Calculated properties

Calculations on PbCd3Se2Te2 (space group Pm, monoclinic) ((010) plane strained biaxially by -1.6%) with DFT-PBE yield an E_strained − E_unstrained of 2.636 meV/atom and an average in-plane stress (σxx + σyy)/2 (tensile > 0) of -0.681 GPa.
Calculations on ordered W0.75Mo0.25O3 (space group I4mm, tetragonal) (uniaxial strain ε = -1% along [110]) with PET-OMat-S (machine-learned potential) yield an E_strained − E_unstrained of 0.952 meV/atom and an axial stress under uniaxial loading (tensile positive) of -2.212 GPa.
Calculations on K2SiF6 (space group Fm-3m) (+1% biaxial strain in the (111) plane, other dimensions held) with DFT (LDA) yield an E_strained − E_unstrained of -0.058 meV/atom and an average in-plane stress (σxx + σyy)/2 (tensile > 0) of 0.708 GPa.
With DFT-PBEsol, we obtain for ordered Sn0.5Si4.5C (space group Cm, monoclinic) (uniaxial strain ε = -2% along [010]) (remark: doubtful) an E_strained − E_unstrained of 3.217 meV/atom.
Calculations on ilmenite-type LiNbO3 (space group R-3) (+1.2% biaxial strain in the (10-10) plane) with PET-OMAD-S (machine-learned potential) yield an E_strained − E_unstrained of 1.329 meV/atom and an average in-plane stress (σxx + σyy)/2 (tensile > 0) of 1.564 GPa.
With Tersoff (force field), we obtain for Si5C3 (space group Cm) (-1.6% biaxial strain in the (001) plane) an E_strained − E_unstrained of 6.107 meV/atom and an average in-plane stress (σxx + σyy)/2 (tensile > 0) of -5.101 GPa.
Calculations on CoPtCu (space group P3m1) (-0.8% biaxial strain in the (0001) plane) with EAM (force field) yield an E_strained − E_unstrained of 1.577 meV/atom and an average in-plane stress (σxx + σyy)/2 (tensile > 0) of -2.582 GPa.
Calculations on a sheet of MoTe2 (+1.2% in-plane biaxial strain) with DFT-r2SCAN yield an E_strained − E_unstrained of 3.382 meV/atom and an average in-plane stress (tensile positive) of 1.252 N/m.
Calculations on ordered Zr0.5Ti0.5O2 (space group P2/c, monoclinic) ((010) plane strained biaxially by -1%) with DFT-PBE yield an E_strained − E_unstrained of 1.490 meV/atom and an average in-plane stress (σxx + σyy)/2 (tensile > 0) of -1.849 GPa.
Calculations on InGaAl2N4 (space group P-42m, tetragonal) ((001) plane strained biaxially by -0.5%) with PET-OMAD-S (machine-learned potential) yield an E_strained − E_unstrained of 0.402 meV/atom and an average in-plane stress (σxx + σyy)/2 (tensile > 0) of -1.128 GPa.
With r2SCAN+rVV10, we obtain for Sb2SSeTe (space group R3m, rhombohedral) ((0001) plane strained biaxially by -1.5%) an E_strained − E_unstrained of 3.972 meV/atom and an average in-plane stress (σxx + σyy)/2 (tensile > 0) of -1.521 GPa.
With PET-OMat-S (machine-learned potential), we obtain for Ni3B (space group Pnma) (+2.4% uniaxial strain along [010]) an E_strained − E_unstrained of 3.083 meV/atom and an axial stress under uniaxial loading (tensile positive) of 4.275 GPa.
Calculations on Sr3AlNbO7 (space group I4mm, tetragonal) ((001) plane strained biaxially by +0.5%) with rSCAN (remark: doubtful: it includes the strain energy of another functional's geometry) yield an E_strained − E_unstrained of -1.283 meV/atom.
With Tersoff (force field), we obtain for orthorhombic tridymite (SiO2) (space group C2221) (+2% uniaxial strain along [010], other dimensions held) an E_strained − E_unstrained of 2.639 meV/atom and an axial stress under uniaxial loading (tensile positive) of 2.646 GPa.
With GFN1-xTB (tight binding), we obtain for B3N2P (space group Imm2, orthorhombic) (uniaxial strain ε = -0.8% along [100]) an E_strained − E_unstrained of 0.857 meV/atom and an axial stress under uniaxial loading (tensile positive) of -4.444 GPa.
Calculations on ZrMoN2 (space group P-6m2, hexagonal) ((10-10) plane strained biaxially by -1%) with SevenNet-0 (machine-learned potential) yield an E_strained − E_unstrained of 2.484 meV/atom and an average in-plane stress (σxx + σyy)/2 (tensile > 0) of -3.642 GPa.
With PBE+D3(BJ), we obtain for SbAs7 (space group Pm, monoclinic) ((100) plane strained biaxially by +1.5%) an E_strained − E_unstrained of 2.419 meV/atom and an average in-plane stress (σxx + σyy)/2 (tensile > 0) of 1.153 GPa.
Calculations on ordered Cs0.75Rb0.25Cl (space group Cmmm, orthorhombic) (uniaxial strain ε = +1% along [010]) with PET-OMat-S (machine-learned potential) yield an E_strained − E_unstrained of 0.350 meV/atom and an axial stress under uniaxial loading (tensile positive) of 0.315 GPa.
Calculations on Pb3S2Se (space group I4/mmm, tetragonal) ((001) plane strained biaxially by -1%) with PET-OMat-S (machine-learned potential) yield an E_strained − E_unstrained of 2.339 meV/atom and an average in-plane stress (σxx + σyy)/2 (tensile > 0) of -1.366 GPa.
With PET-OMat-S (machine-learned potential), we obtain for ScVAs2 (space group R-3m, rhombohedral) ((0001) plane strained biaxially by -1.6%) an E_strained − E_unstrained of 3.889 meV/atom and an average in-plane stress (σxx + σyy)/2 (tensile > 0) of -2.236 GPa.
Calculations on ordered NbAs0.5P0.5 (space group Pc, monoclinic) (uniaxial strain ε = -1.5% along [100]) with DFT-PBEsol yield an E_strained − E_unstrained of 4.589 meV/atom and an axial stress under uniaxial loading (tensile positive) of -5.779 GPa.
With DFT-r2SCAN, we obtain for ZrScInC (space group P-6m2, hexagonal) ((10-10) plane strained biaxially by -3%) (remark: doubtful) an E_strained − E_unstrained of 26.85 meV/atom.
Calculations on Sr2TiSnO6 (space group I4/m, tetragonal) (uniaxial strain ε = -0.75% along [001]) with DFT-PBEsol yield an E_strained − E_unstrained of 0.615 meV/atom and an axial stress under uniaxial loading (tensile positive) of -1.949 GPa.
Calculations on rock-salt TiN ((001) plane strained biaxially by -1%) with GFN1-xTB (tight binding) yield an E_strained − E_unstrained of 1.957 meV/atom and an average in-plane stress (σxx + σyy)/2 (tensile > 0) of -4.087 GPa.